Compound; Case; Functional; Remark; Result
reaction H2* + F* → HF* + H* on Al/Ru-terminated RuAl(110); -; r²SCAN+rVV10//rev-vdW-DF2; "the same calculation in rev-vdW-DF2 missed its lab check; DFT didn't follow the whole path; the saddle is mainly another motion than the bond's breaking; the slab's lower magnetic state isn't used"; activation barrier from the separately adsorbed reactants 1.13 eV
V_O defect in the interface region of Al2O3 on In0.5Ga0.5As(110); 4.2 Å into the amorphous Al2O3 from interface 2, the lower (110) face of In0.5Ga0.5As against Al2O3, at a site bonded to 3 Al; hybrid DFT (HSE06); one site in one model; "net spin moment (charge state +1) 1 μB; shortest distance across the vacancy, Al-Al (charge state +1) 2.75 Å; largest Hirshfeld spin of one atom, on Al (charge state +1) 0.32 μB"
Cl adatom on Si-precovered tetragonal WSi2(112) (Si termination plus 12.1 Si adatoms/nm²); supercell area of 1.24 nm²; optB88-vdW//rev-vdW-DF2; "the same calculation in rev-vdW-DF2 missed its lab check on clean surfaces; the surface itself rearranges"; "adsorption energy (negative if bound) -3.52 eV; change in adsorption energy from the clean surface (positive if weaker) 0.28 eV"
amorphous ternary oxide containing gallium and zinc in a mole ratio of 1 to 5; "Zn atom (bonded to 4 O; 2.89 Å from the defect) at interstitial H (charge -1; as H on metal; nearest metals Zn at 1.8 Å, Zn at 1.8 Å, Zn at 2.6 Å, Zn at 2.8 Å and Zn at 2.8 Å)"; DFT (r2SCAN); "such values missed their lab check; a learned potential made the glass; usually not the lowest form at this charge"; "quadrupole coupling C_Q of ⁶⁷Zn 19.0 MHz; field-gradient asymmetry η 0.79"